Calculated properties

Compound	Case	Theory	Remark	Core-level O 1s binding-energy shift (relative to the mean line inside the amorphous In3GaZn2O8 without the defect) [eV]
amorphous In3GaZn2O8 with an amorphous Al2O3 overlayer	O atom (bonded to 2 Ga at 1.89 Å and 1 In at 2.15 Å; 4.5 Å from the defect's centre; 1.1 Å into the amorphous In3GaZn2O8 from the interface) at an O vacancy (charge +2; 1.1 Å into the amorphous In3GaZn2O8 from the interface) in a stack	r2SCAN ΔSCF on HSE06 geometries	atoms' shifts narrowly missed their lab check; one small model of the interface; includes a wider rearrangement of the stack; not converged with the cell's size	1.01